According to MACE-MPA-0 (machine-learned potential), Cu2HgGeS4 in P1 has a ΔH_f of -0.2 eV/atom.

At the optB86b-vdW level, orthorhombic SnSi₂ in Imma, orthorhombic shows a ΔH_f of 0.3 eV/atom.

According to r2SCAN meta-GGA, inverse Heusler Fe2CoSi in F-43m has a ΔH_f of -0.3 eV/atom.

According to DFT (PBEsol), orthorhombic TlInCdGeSe₄ in I222, orthorhombic has a ΔH_f of -0.4 eV/atom.

At the r2SCAN meta-GGA level, orthorhombic Ba₃Pb₂Ge₂ in Immm, orthorhombic shows a ΔH_f of -0.6 eV/atom.

According to BLYP, tetragonal TaZnAl₂ in I4/mmm, tetragonal has a ΔH_f of -0.2 eV/atom.

According to DFT (PBEsol), orthorhombic CuAl in Cmcm, orthorhombic has a ΔH_f of -0.2 eV/atom. As measured, CuAl (C2/m) has a formation enthalpy of -9.5 kcal/mol (298 K).

According to BEEF-vdW, orthorhombic KCaNb₂O₆ in Cmmm, orthorhombic (remark: doubtful: it includes the strain energy of another functional's geometry) has a ΔH_f of -2.7 eV/atom.

According to OFR2, orthorhombic NbWAl₆ in Cmmm, orthorhombic (remark: doubtful: it includes the strain energy of another functional's geometry) has a ΔH_f of -0.3 eV/atom.

At the r2SCAN meta-GGA level, monoclinic HfVPd₁₀ in C2/m, monoclinic shows a ΔH_f of -0.4 eV/atom.

According to PBEsol+D3(BJ), monoclinic Ba₂InSbP in P2₁/m, monoclinic (remark: doubtful: it includes the strain energy of another functional's geometry) has a ΔH_f of -0.8 eV/atom.

At the DFT (PBEsol) level, orthorhombic MnCo₃Pd in Imm2, orthorhombic (remark: doubtful) shows a ΔH_f of 0.1 eV/atom.

At the r2SCAN meta-GGA level, Mn4CoAl5 in P4/mmm (remark: doubtful: it includes the strain energy of another functional's geometry) shows a ΔH_f of -0.4 eV/atom.

According to HSE06 hybrid DFT, In4Al2P3Sb2As in R3 has a ΔH_f of -0.3 eV/atom.

At the WC level, trigonal InAl₅P₃Sb₃ in P3m1, trigonal (remark: doubtful: it includes the strain energy of another functional's geometry) shows a ΔH_f of -0.2 eV/atom.

At the r2SCAN meta-GGA level, Co2WGe2 in I4/mmm shows a ΔH_f of 0.4 eV/atom.